When a neutral Mn vacancy defect in Cu2MnSbS4 [No. 121] (32-atom cell, chemical potentials of the pure elements) is calculated with GGA-PBEsol, the formation energy is 1.13 eV.
We ran PBEsol+DMFT on C15 TaV2 [Fd-3m] and found that its max. long-lived d moment (PM state) is 0.225 μB and its largest instantaneous d-electron local moment is 1.869 μB.